First-principles data

| Compound | System | Method | Remark | Binding energy (positive if bound) relative to interstitial F 7.1 Å into the 4H-SiC (Fermi level at the VBM of 4H-SiC) [eV] | Binding energy (positive if bound) relative to interstitial F 7.1 Å into the 4H-SiC (Fermi level at mid-gap of 4H-SiC) [eV] |
|---|---|---|---|---|---|
| carbon dangling bond (three silicon neighbors) with added fluorine near the interface between SiO2 and the polar faces of 4H-SiC (model 3) | at a depth of 0.9 Å in 4H-SiC, measured from interface 2 between its C face (000-1) and SiO2 | DFT (r2SCAN) | one site in one model; the site was built around H, so may be tight; a lower structure may be missing; not checked against measurements | 4.25 | 4.05 |